| Crystal | Symmetry | Method | ΔH_f [eV atom⁻¹] |
|---|---|---|---|
| Cs6Fe2Cl5F7 | P4/mmm | r²SCAN+U+rVV10 | -2.52 |
| CeThN3 | C2/m | r²SCAN | -1.54 |
| SrV2O6 | C2/m | r²SCAN+rVV10 | -2.83 |
| KInZrS4 | P21/m | GGA-PBE | -1.21 |